First-principles data

We ran r2SCAN on an Al substitutional on Pt in MgPtIn4 (No. 140) (site fraction 1/4) and found that its density of states within about 0.4 eV of the Fermi energy is 0.283 states/eV per atom. We ran HSE06 on Ca2IrRhZn4 (No. 38) and found that its density of states within about 0.4 eV of the Fermi energy is 0.353 states/eV per atom and its highest zone-center phonon frequency of the computed cell is 205.5 cm⁻¹. We ran r2SCAN+D3(BJ)-ATM on Ru5Pt3 (No. 35) and found that its density of states within about 0.4 eV of the Fermi energy is 1.161 states/eV per atom. When MgCdRh8Zn4Ge2 (I4/mmm) is calculated with HSE12s, the density of states within about 0.4 eV of the Fermi energy is 0.252 states/eV per atom and the E_mix (ref. MgRh4Zn2Ge and CdRh4Zn2Ge, both P4/mmm) is 2.365 meV per atom.